{"formula": "Pt4AuSn", "sg": "P21/m", "case": "(001) surface, 6.9 Å film", "xc": "GGA-PBEsol", "specific surface energy [J/m²]": 1.20}
{"formula": "ordered Mg0.4Cd0.2Zn0.4Se (100) surface", "sg": "Imm2, no. 44", "case": "8.2 Å film", "xc": "MACE-MPA-0 (machine-learned potential)", "specific surface energy [J/m²]": 0.34}
{"formula": "Al5Ni (10-10) surface", "sg": "P-3m1, no. 164", "case": "4.9 Å film", "xc": "DFT-LDA", "remark": "doubtful: it includes the strain energy of another functional's geometry", "specific surface energy [J/m²]": 1.18}
{"formula": "LiCl2 (100) surface", "sg": "P-1, no. 2", "case": "14.0 Å film", "xc": "HISS", "remark": "doubtful: it includes the strain energy of another functional's geometry", "specific surface energy [J/m²]": 0.11}